Computed values

[HSE06-D3(BJ) on r2SCAN+rVV10 geometries] 6-layer WS2 (stacking AbA, CaC, AbA, BcB, AbA, BcB), stacking listed bottom to top, anions in uppercase (remark: not checked against measurements): electrostatic potential step (vacuum above minus below) = -49.6 mV, out-of-plane 2D polarization (positive upward) = -0.439 pC/m
[optB86b-vdW] PtSSe/PtSe2 van der Waals bilayer in AbC BcA stacking, upper PtSSe layer with Se facing PtSe2, S facing vacuum and Pt in between, site order bottom to top, uppercase = anion, coherently strained layers (remark: not checked against measurements): electrostatic potential step (vacuum above minus below) = -702.6 mV, interlayer shear mode of rigid layers = 12.4 cm-1, interlayer breathing mode of rigid layers = 26.8 cm-1
[HSE06-D3(BJ) on r2SCAN+rVV10 geometries] ZrS2-supported ZrSSe layer (Se-Zr-S upward) in AbC CaB registry, site order bottom to top, uppercase = anion, coherently strained layers (remark: not checked against measurements): electrostatic potential step (vacuum above minus below) = 50.7 mV